{"compound": "non-crystalline In–Ga–Zn oxide with [In]:[Ga]:[Zn] = 2:1:3", "system": "Zn atom (bonded to 4 O at 1.97 to 2.00 Å), defect-free, quenched sample 4", "method": "r2SCAN with semicore states", "remark": "such values missed their lab check; a learned potential made the glass", "nuclear quadrupole coupling constant C_Q of ⁶⁷Zn [MHz]": -10.2}